Mg$_4$O$_3$S$_5$ (R3)
functional: MACE-MPA-0+D3(BJ) (machine-learned potential)
V/N: 15 Å³ per atom

Be$_5$Sc (P6/mmm)
functional: r²SCAN
remark: without LO-TO splitting
highest Γ-point phonon frequency: 704 cm⁻¹

Zn2Hg2SSe2Te (Pmm2)
functional: PET-OMAD-S (machine-learned potential)
ΔE$_f$: -0.4 eV atom⁻¹

Al$_2$Se$_5$ (I4/m), (001) biaxial strain, ε = +1%
functional: PBEsol
V/N: 24 Å³ per atom

AlGa$_2$Sb$_3$ (Pmm2)
functional: PET-OMAD-S (machine-learned potential)
V/N: 29 Å³ per atom

Al$_2$C$_2$Sr (P$\bar{3}$m1)
functional: TASK
harmonic mean of the directional hole effective masses: 0.474 m₀

O$_7$Si$_2$SrZr (C2)
functional: MS2
CBM effective mass: 2.52 m₀

CdCu$_2$S$_2$Se$_2$Si (Fmm2)
functional: HSE06
lowest q = 0 optical phonon frequency ν$_{opt}$ (minus sign if imaginary): 54.63 cm⁻¹